Computed values

Er2TeO6 (#136); r2SCAN; volume: 13 Å³ per atom
La2ZnO4 (P42/ncm); r2SCAN; volume: 14 Å³ per atom
Cr5Se8 (#12); r2SCAN; largest atomic moment: 2.91 μB; magnetisation: 0.55 T; size of the spin polarisation at Fermi level: 96 %; lead of parallel spins over the best other order: 19 meV per magnetic atom
NiTeO3 (Pnma); Boltzmann equation in r2SCAN+U (remark: without scattering by spins); ratio of the best direction's lattice thermal conductivity to the worst's at 300 K by the Boltzmann equation in r2SCAN+U: 1.10; lattice thermal conductivity in its worst direction at 300 K by the Boltzmann equation in r2SCAN+U: 4.38 W/(m K); mean lattice thermal conductivity at 300 K by the Boltzmann equation in r2SCAN+U: 4.54 W/(m K)
La2MgNiO6(10-14) (#148), treated as non-magnetic; r2SCAN+U; ionization energy: 6.4 eV
Ba2CrVO6 (P63/mmc); r2SCAN+U; largest atomic moment: 2.26 μB; magnetisation: 0.00 T; lead of parallel spins over the best other order: -60 meV per magnetic atom
Heusler Fe2TiAl; r2SCAN; ratio of the second-greatest to the greatest of the three principal plasma energies: 1; share of sunlight that a flat surface absorbs: 46 %; transmittance of daylight through a film 10 nm thick: 15 %; plasmonic quality −ε1/ε2 at 532 nm: 0.00; reflectance at 532 nm: 56 %; contrast of the reflectance between polarisations at 532 nm: 0 points
beta-selenium dioxide; r2SCAN+rVV10; shear modulus: 18 GPa; Young's modulus: 45 GPa